First-principles data

optPBE-vdW gives Sn-site In (next to 3 S and 3 Te) in SnGe2STe2 (#6) (site fraction 1/4) a calculated width of the largest electronic gap close to E_F of 0.730 eV and a calculated electronic gap between occupied and empty levels of 0.000 eV.